crystal	symmetry	theory	hole effective mass (harmonic mean over directions) [m₀]
ZnCdHg4Se2Te4	C2	AM05	0.819